AgNi8In3 (space group No. 160), pressure: 5 GPa
functional: r2SCAN meta-GGA
ΔV/V: -2.869 %